Calculated properties

A neutral Ni-on-Rh antisite defect (Ni_Rh) in In3NiRh2Mg3 (space group P-62m) (27-atom supercell, referenced to the pure elements) was studied in DFT-r2SCAN, where its energy of formation equals 0.99 eV. Within SevenNet-0 (machine-learned potential), a neutral H interstitial in Ca2Rh3As (space group R-3m) (24-atom cell, from the pure elements) is found to have an energy of formation of -0.45 eV. Within DFT-r2SCAN, a neutral missing In atom (v_In) (site 2 of 4) in In6P2As3Sb (space group Pmm2) (24-atom supercell, referenced to the pure elements) (remark: doubtful) is found to have an energy of formation of 4.17 eV. A neutral O interstitial in Cr2Ti3NbN6 (space group P3m1) (48-atom cell, from the pure elements) was studied in DFT-r2SCAN, where its energy of formation equals 2.27 eV. Within vdW-DF, the neutral N interstitial (N_i) in Ti2LaBaO6 (space group P4/mmm) (30-atom supercell, referenced to the pure elements) (remark: doubtful: it includes the strain energy of another functional's geometry) is found to have an energy of formation of 3.05 eV. A neutral missing Ca atom (v_Ca) (16-fold site) in Zn8PtCa3 (space group R-3m) (48-atom supercell, referenced to the pure elements) was studied in DFT-r2SCAN (remark: doubtful), where its energy of formation equals 1.81 eV. A neutral Sn vacancy in U2Ir2Sn (space group P4/mbm) (30-atom cell, from the pure elements) was studied in MACE-MPA-0 (machine-learned potential), where its energy of formation equals 2.02 eV. Within DFT-r2SCAN, a neutral missing Sc atom (v_Sc) in SnCuCoSc (space group F-43m) (32-atom supercell, referenced to the pure elements) (remark: doubtful) is found to have an energy of formation of 0.96 eV. Within r²SCAN+D3(BJ), a neutral missing S atom (v_S) (site 1 of 5) in Sn3ZrS5Se3 (space group P3m1) (36-atom supercell, referenced to the pure elements) is found to have an energy of formation of 1.78 eV. A neutral Se self-interstitial (Se_i) in Al2Ca2Se5 (space group P-3m1) (36-atom supercell, referenced to the pure elements) was studied in rev-vdW-DF2, where its energy of formation equals 1.36 eV. A neutral O interstitial in BaRuPtO6 (space group P312) (27-atom cell, from the pure elements) was studied in DFT-PBEsol, where its energy of formation equals 0.59 eV. A neutral missing Yb atom (v_Yb) in cubic Laves phase Fe2Yb (space group Fd-3m) (24-site supercell, μ_Yb at the Yb-rich limit) was studied in DFT-r2SCAN, where its energy of formation equals 1.24 eV. Within rSCAN, a neutral missing Cr atom (v_Cr) in CrYO4F (space group C2/m) (28-atom supercell, referenced to the pure elements) (remark: doubtful: it includes the strain energy of another functional's geometry) is found to have an energy of formation of 9.97 eV. A neutral missing O atom (v_O) (site 1 of 4) in SnGeSi2O8 (space group P2) (24-atom supercell, referenced to the pure elements) was studied in LAK (remark: doubtful: it includes the strain energy of another functional's geometry), where its energy of formation equals 5.01 eV. A neutral missing Zn atom (v_Zn) in ZnCdMgO3 (space group P6_3mc) (48-atom supercell, referenced to the pure elements) was studied in SCAN+rVV10 (remark: doubtful: it includes the strain energy of another functional's geometry), where its energy of formation equals 6.29 eV. Within revTPSS, a neutral missing Hf atom (v_Hf) in Zr2Hf2CN3 (space group R-3m) (32-atom supercell, referenced to the pure elements) (remark: doubtful: it includes the strain energy of another functional's geometry) is found to have an energy of formation of 3.18 eV. Within rev-vdW-DF2, the neutral H interstitial (H_i) in SnAg2Sb (space group P2_1/m) (32-atom supercell, referenced to the pure elements) (remark: doubtful: it includes the strain energy of another functional's geometry) is found to have an energy of formation of 0.75 eV. A neutral missing S atom (v_S) (site 4 of 6) in ZnCd5S6 (space group Pm) (24-atom supercell, referenced to the pure elements) was studied in DFT-PBEsol, where its energy of formation equals 2.93 eV. Within DFT-PBEsol, a neutral missing Sb atom (v_Sb) (site 3 of 5) in In6AsSb5 (space group C2) (36-atom supercell, referenced to the pure elements) is found to have an energy of formation of 2.08 eV. Within DFT (LDA), a neutral missing Y atom (v_Y) (next to 2 As, 1 P and 3 Te) in Y6As2PTe3 (space group P-1) (36-atom supercell, referenced to the pure elements) (remark: doubtful: it includes the strain energy of another functional's geometry) is found to have an energy of formation of 3.19 eV. Within DFT-PBEsol, a neutral Br-on-S antisite defect (Br_S) in NbCs2SBr5 (space group I4mm) (36-atom supercell, referenced to the pure elements) is found to have an energy of formation of -0.40 eV. A neutral missing K atom (v_K) in MgK2Cl2I2 (space group I4/mmm) (35-atom supercell, referenced to the pure elements) was studied in DFT-r2SCAN, where its energy of formation equals 4.81 eV. Within DFT-HSE06, a neutral missing Ti atom (v_Ti) in Ti2La5O12 (space group C2/m) (38-atom supercell, referenced to the pure elements) (remark: doubtful: it includes the strain energy of another functional's geometry) is found to have an energy of formation of 18.98 eV. A neutral La-on-Ga antisite defect (La_Ga) (12-fold site) in Ga5AuLa (space group P4/mmm) (28-atom supercell, referenced to the pure elements) was studied in DFT-HSE06 (remark: doubtful: it includes the strain energy of another functional's geometry), where its energy of formation equals -1.71 eV.